Computed values

At the r²SCAN level, Sc at the Σ5 (310)[001] symmetric tilt grain boundary in fcc Cu (substituting for Cu 2.1 Å from the boundary plane, one solute atom per 0.81 nm²) (remark: this method missed its lab check) shows a segregation energy from a substitutional site in bulk Cu (negative if bound) of -0.31 eV.